Calculated properties

| Formula | Space group | System | Functional | Remark | E_vac − EF [eV] | experimental value |
|---|---|---|---|---|---|---|
| CaMn2NP | Cmcm | (100) surface, 7.1 Å film | r2SCAN | - | 3.26 | - |
| monoclinic Ag4Al3 | Cm, monoclinic | (010) surface plane, film thickness 7.4 Å | HISS | - | 4.10 | - |
| cubic MgHfCuZn | F-43m, cubic | (110) surface plane, film thickness 9.0 Å | r2SCAN+SOC | - | 4.24 | - |
| monoclinic BaCuSn | C2/m, monoclinic | (010) surface plane, film thickness 8.7 Å | r2SCAN+SOC | - | 3.26 | - |
| tantalum diarsenide (TaAs2) | - | (101) film, ~10 Å thick, outermost As replaced by P | LDA | - | 5.16 | - |
| orthorhombic MoPt6Ni5 | Immm, orthorhombic | (001) surface plane, film thickness 5.7 Å | PBEsol | - | 5.32 | - |
| Au4Ag5In | C2/m | (100) surface, 14.5 Å film | SG4 | doubtful: the k-mesh, or the interpolation on it, may be too coarse | 4.40 | - |
| monoclinic Hf5CN4 | C2/m, monoclinic | (100) surface plane, film thickness 18.5 Å | HSE06 | - | 3.89 | - |
| orthorhombic Au2SnBi | Pmmn, orthorhombic | (100) surface plane, film thickness 6.6 Å | HSE06 | - | 4.47 | - |
| cubic BaSr | Fd-3m, cubic | (311) surface plane, film thickness 11.5 Å | r2SCAN+SOC | - | 2.40 | - |
| cubic RhNiCuGa | F-43m, cubic | (110) surface plane, film thickness 8.2 Å | PBEsol | - | 4.96 | - |
| cubic Ra2Si | Fm-3m, cubic | (111) surface plane, film thickness 9.3 Å | HSE12s | - | 2.01 | - |
| cubic BaPdGe | P213, cubic | (110) surface plane, film thickness 14.3 Å | r2SCAN | - | 2.30 | - |
| tetragonal Rh5Ni | P4/mmm, tetragonal | (110) surface plane, film thickness 7.5 Å | PBEsol | - | 5.22 | - |
| Ti5In4Al | P4/mmm | (101) surface, 11.6 Å film | HSE06 | - | 3.55 | - |
| rhombohedral TiMoC | R3m, rhombohedral | (11-20) surface plane, film thickness 9.1 Å | HSE06 | - | 3.30 | - |
| tetragonal MgHf4Zr5 | P4/mmm, tetragonal | (101) surface plane, film thickness 9.3 Å | LDA | - | 3.05 | - |
| tetragonal TaNbSn | I4mm, tetragonal | (100) surface plane, film thickness 3.5 Å | HISS+SOC | - | 3.59 | - |
| Ca3IrAl3Si2 | - | (10-10) film, ca. 12 Å thick, in the ordered crystal's own setting | HSEsol+SOC | - | 2.99 | - |
| SrMnRhGe2 | - | (100) film, ~8 Å thick, outermost Mn replaced by Fe | PBEsol | - | 3.86 | - |
| TaPd5Al4 | P4/mmm | (101) surface, 11.6 Å film | HSE12s | - | 4.29 | - |
| cubic tungsten dioxide (WO2) | Fm-3m, cubic | (110) surface plane, film thickness 13.8 Å | HSE06 | - | 4.32 | WO2 (P21/c): work function = 4.95 eV |
| tetragonal LaNiCuAl2 | P4/nmm, tetragonal | (100) surface plane, film thickness 4.2 Å | rMS-RPBEl | - | 2.70 | - |
| tetragonal MgPd5Al4 | P4/mmm, tetragonal | (110) surface plane, film thickness 6.4 Å | HSEsol | - | 4.71 | - |